Calculated properties

[PW91] (112̄0) trigonal Al₂BAs₃ surface in P3m1, no. 156, thickness t = 5.8 Å: ionisation energy = 4.5 eV
[DFT-PBEsol] Ba2LaNbO6 in C2/m, (010) surface, 9.2 Å film: ionisation energy = 4.9 eV